Simulation summary

ScAlN2 (P4/mmm) | PBEsol | computed direct band gap: 0.654 eV
ordered MoS0.25Se1.75 (Pm), uniaxially strained by +1.2% along [100] | GFN1-xTB (tight binding) (remark: doubtful: it relaxed to a cell whose proportions differ from the given one's by over 8%) | computed direct band gap: 1.039 eV